Calculated properties

Sn-N scission by HCl at an oxidized Sn nitride surface (aqueous, cluster model Sn(OH)3-NHSn(OH)3), with 3 extra waters treated explicitly, 1 mol L⁻¹ preassembled etchant, metal first coordinates the incoming group | ωB97M-V/SMD//B3LYP-D4 (remark: this method missed its lab check; the change with temperature is unreliable; the metal has fewer neighbors than in many solids, so may react far more easily than its film; the metal may hold too few waters; ωB97M-V's barriers on metals are below measured ones; forms with a further bridge, which can be much lower, were left out) | largest free energy barrier at 80 °C measured from the reactants or any preceding minimum: 51.7 kJ/mol | log10 k (Eyring, per bond, k in s⁻¹, 80 °C, 1 M preassociated etchant): 5.2
InGaZnO4 in a low-density amorphous state at 4.75 g/cm³, 7 non-hydroxyl O atoms (those within 4 Å of the defect) at interstitial H (charge +1; as a hydroxyl; nearest metals In at 2.6 Å, In at 2.6 Å, Zn at 3.7 Å, Zn at 3.7 Å and Zn at 3.8 Å) | r²SCAN (remark: not checked against measurements; a learned potential made the glass; without the cell's charged background, about 0.2 eV higher per unit of positive charge) | average initial-state O 1s BE shift vs. the same atoms in the defect-free cell: 0.01 eV
alpha-quartz silica, P–B defect pair (P_Si–B_Si), charge +1, spin 1/2, about C1 symmetry, nucleus: P with 4 O at 1.51 to 1.54 Å, part of the defect, 3.87 Å from the atom with the most spin | DD-PBE0 on HSE06 geometries (remark: the isotropic part lacks core polarization) | isotropic hfcc a(³¹P): -2.95 MHz | ³¹P dipolar HFC A_dip (A∥ = A_iso + 2A_dip): 0.37 MHz
the aqueous cleavage of the Zr-N bond of Zr(OH)3-NHZr(OH)3 (a cluster model of the oxidised surface of a nitride of Zr) by H3PO4, 3 further explicit waters, etchant at 1 mol/L, a path on which the metal first binds the new group | ωB97M-V/SMD//B3LYP-D4 (remark: this method missed its lab check; no saddle was found, so a constrained structure stands in for it; includes the metal's uptake of water; the metal may hold too few waters; forms with a further bridge, which can be much lower, were left out) | ΔG‡(TS2) with respect to the separated reactants for Zr–N bond scission at 25 °C: -131.7 kJ/mol
β-Si3N4(0001) with 6.0 NH2 and 6.0 NH per nm², N atom (in F4H3MoN2; bonded to H, N and Mo) of the adsorbed product of the step N-MoF5* + N2H4 → N-MoF4(NHNH2)* + HF (earlier: MoF6 binds at N-H and loses F as HF), coverage 0.67 per nm² | r2SCAN ΔSCF on r2SCAN+rVV10 geometries (remark: not checked against measurements; the product may have lower forms) | initial-state N 1s binding energy shift with respect to N bound to 2 H and another N in gaseous N2H4: 0.11 eV
aqueous-phase Si–O bond scission in the SiO2 model cluster Si(OSiH3)2(OH)-OSiH3 by H2O with the assistance of F⁻, 3 additional explicit water molecules, 1 M etchant, associative mechanism | LC-ωPBE-D3(BJ)/SMD//B3LYP-D4 (remark: this method missed its lab check; the change with temperature is unreliable) | log10 of the pseudo-first-order Eyring rate constant per bond in s⁻¹ at 80 °C and 1 mol/L etchant: 0.2
isolated AlN(0001) slab of 2 cation planes built from the P6_3mc wurtzite phase, 3 each of F⁻ and H⁺ adsorbed on the positive and negative surfaces, respectively, per 2×2 cell of 33 Å² | r2SCAN+rVV10 (remark: not checked against measurements; sensitive to the arrangement of H; the k-mesh can miss a band edge) | electron affinity E_vac − E_C (bulk E_C, surface with positive bound polarization charge): 4.41 eV | bulk-based EA of the negatively polarized surface: -0.01 eV
Ta2N (P-31m), interstitial H, under 1 bar of H2, if no compound forms | r²SCAN (remark: not checked against measurements) | base-10 logarithm of the solid solubility of hydrogen at 100 °C in atoms per matrix atom: -7.3 | base-10 logarithm of the solid solubility of hydrogen at 400 °C in atoms per matrix atom: -5.7 | base-10 logarithm of the solid solubility of hydrogen at 800 °C in atoms per matrix atom: -4.9
CoCl2(10-14) carrying one additional CoCl2 formula unit, reaction Co* + 2 Cl* + TMEDA(g) → CoCl2(TMEDA)(g) (TMEDA = tetramethylethylenediamine) at the added Co atom (originally bonded to 4 Cl), surface unit cell of 1.49 nm² | RPBE//r2SCAN+rVV10 (remark: not checked against measurements; its electronic state is in doubt) | overall reaction energy per atom removed: -1.08 eV
amorphous phase of In-Ga-Zn-O with 5:1:3 cation stoichiometry, In atom (bonded to 5 O; to 6 O without the defect; 3.94 Å from the defect) at interstitial H (charge +1; as a hydroxyl; nearest metals Ga at 2.4 Å, Zn at 2.5 Å, Zn at 2.6 Å, Zn at 3.1 Å and Ga at 3.2 Å) | r²SCAN (remark: such values missed their lab check, which had only other elements; a learned potential made the glass; includes a lasting rearrangement of the glass) | ¹¹⁵In NMR quadrupolar coupling parameter C_Q: -210 MHz | quadrupole asymmetry parameter η: 0.89
B-decorated Σ5 (310)[001] symmetric tilt GB in face-centred cubic Cu, interstitial dopant, areal concentration 4.95×10¹⁸ m⁻² | r²SCAN | minimum B-Cu internuclear distance: 2.08 Å | net Bader charge of the B solute atom: -0.35 e | additional expansion perpendicular to the boundary plane vs. the clean boundary: 0.26 Å
the reaction CH2CHC(O)CHCHCHCH* → CH2CHC(O)CHCHCHC* + H* on Ni(111) | r2SCAN+rVV10//rev-vdW-DF2 (remark: not checked against measurements; close to its periodic image, so may depend on the cell's size) | ΔE of reaction with adsorbates at infinite separation: -0.02 eV
gas-phase reaction GaCl3(OH2) → GaCl3 + H2O | r2SCAN-D4//PBE0-D3(BJ) (remark: this method missed its lab check) | bond dissociation enthalpy at 298 K: 81.5 kJ/mol
Ir(111) surface with a 1/4 ML (2×2) oxygen overlayer in fcc hollow sites, C atom (bonded to H and 2 C; one of 3 alike) of intact adsorbed pyridine, θ = 0.98 nm⁻² | r2SCAN ΔSCF on r2SCAN+rVV10 geometries (remark: not checked against measurements; at best metastable, as a reacted form is lower) | core-level C 1s binding-energy shift (relative to C bonded to H and 2 C in gaseous pyridine, 1.39 and 1.39 Å from its heavy neighbours, after adding the adsorbate-free surface's work function): -0.34 eV | initial-state part of the C 1s shift (relative to C bonded to H and 2 C in gaseous pyridine, 1.39 and 1.39 Å from its heavy neighbours, after adding the adsorbate-free surface's work function): 1.73 eV | final-state (screening) part of the C 1s shift (relative to C bonded to H and 2 C in gaseous pyridine, 1.39 and 1.39 Å from its heavy neighbours, after adding the adsorbate-free surface's work function): -2.07 eV
amorphous InGaZnO4 with one added In atom, total cell charge +3, mean over cells of the lowest-energy site | r²SCAN (remark: this method missed its lab check; a learned potential made the glass) | d_min(In–X), X = any neighbouring atom: 2.05 Å
gaseous Mo(Me-amd)2⁻, doublet, rearranged, anion of: bis(N,N'-dimethylacetamidinato)molybdenum | ωB97X-D3(BJ) (remark: the ion is at best metastable) | Hirshfeld atomic charge of Mo: 0.44 e | Hirshfeld spin population on the Mo atom: 1.02